Computed values

HSE06+D3(BJ)//r2SCAN+rVV10 gives a 6-atom Zn cluster on a free monolayer of MoS2, with one top S in 16 missing (unreacted with the surface) (remark: the same calculation in r2SCAN+rVV10 missed its lab check; only one of the forms has an atom in the vacancy; a larger cell may hold a lower, longer shape) an energy of the heaped or upright form less the flat-lying form of -1.20 eV.
G0W0@ωB97X-D3(BJ)//ωB97X-D3(BJ) predicts that gaseous SeCl(NEt2) (name: chloro(diethylamido)selenium) has a binding energy of occupied level 13 (counted from the highest, with levels of like energy grouped) of 16.4 eV, a binding energy of occupied level 14 (counted from the highest, with levels of like energy grouped) of 16.6 eV and a binding energy of occupied level 15 (counted from the highest, with levels of like energy grouped) of 18.9 eV.